Simulation summary

According to r²SCAN, ordered Mg0.5Zn0.5S0.75Se0.25 (Pm, monoclinic) has a shortest Se–neighbor distance in the first coordination shell of 2.445 Å and a largest Se–ligand distance in the first coordination shell of 2.556 Å.
At the DFT-LDA level, CuIrSc2 (Fm-3m, cubic) ((110) in-plane biaxial strain of +0.8%) shows an electronic density of states near the Fermi level (within about 0.2 eV) of 0.617 states/eV per atom and a ⟨v_F⟩ of 4.703 10⁵ m/s.
According to r2SCAN+D3(BJ), delafossite CuO2Y (R-3m, rhombohedral) has a wavenumber of the lowest-lying optical phonon at the Brillouin zone centre (negative if imaginary) of 126.5 cm⁻¹, a mean high-frequency relative permittivity of 4.652, a long-wavelength refractive index n_∞ averaged over polarisation directions of 2.157 and a Δn (n_e − n_o) of -0.160.
According to GGA-PBEsol, Pd5Rh (P4/mmm, tetragonal) (under biaxial strain of -3% in the (100) plane, other dimensions fixed) has a theoretical band gap of 0.00 eV.
According to PBE0, Cu2SSe3SiZn (Cm, monoclinic) ((001) in-plane biaxial strain of -0.8%) (remark: without LO-TO splitting) has a top zone-centre optical mode of 479 cm⁻¹.
According to PBE0, ordered Zn0.5Hg0.5Te (P3m1, trigonal) has a theoretical minimum direct energy gap of 1.286 eV.
Measurements on CSi (phase not stated) at ambient pressure find a band gap of 3.23 eV (one of several polytypes). At the HSE level, CSi (Imm2, orthorhombic) (P = 4 GPa) shows a theoretical band gap of 1.01 eV.
According to DD-r2SCANH, F6K2PbSn (Pm, monoclinic) has a theoretical band gap of 6.48 eV.